{"formula": "diamond (C)", "case": "Mg_C–Al_C center, charge +1, spin 1, about C3v symmetry", "xc": "DD-PBE0 on HSE06 geometries", "remark": "such values missed their lab check; not corrected for spin contamination", "ZFS parameter D (spin-spin only) [MHz]": 2321, "spin-spin ZFS parameter abs(ESS) [MHz]": 0.00}
{"formula": "3C-SiC", "case": "Siᵢ, 3C polytype, charge +2, spin 1, about C3v symmetry", "xc": "PBEsol on HSE06 geometries", "remark": "such values missed their lab check; the ground state is unsure; the cell is far too small for this state; not corrected for spin contamination; values under 150 MHz may be the supercell's", "ZFS parameter D (spin-spin only) [MHz]": 3, "spin-spin ZFS parameter abs(ESS) [MHz]": 0.00}
{"formula": "zincite (ZnO)", "case": "Na_Zn–N_O center, charge +2, spin 1, about C1 symmetry", "xc": "r2SCAN on HSE06 geometries", "remark": "such values missed their lab check; not corrected for spin contamination", "ZFS parameter D (spin-spin only) [MHz]": 33471, "spin-spin ZFS parameter abs(ESS) [MHz]": 150}
{"formula": "monoclinic HfO₂", "case": "Mg_Hf–C_O center, charge 0, spin 1, on the O site with 3 Hf at a mean 2.08 Å, about C1 symmetry", "xc": "hybrid DFT (HSE06)", "remark": "such values missed their lab check; the ground state is unsure; not corrected for spin contamination", "ZFS parameter D (spin-spin only) [MHz]": 17266, "spin-spin ZFS parameter abs(ESS) [MHz]": 158}